Computed values

Q: What does DFT-r2SCAN give for Sc2S3 (Fddd)?
A: The net spin moment is 0.00 Bohr magnetons per atom.

Q: What does r2SCAN+rVV10 give for Ba8AuBi5 (I-4)?
A: The net spin moment is 0.00 Bohr magnetons per atom.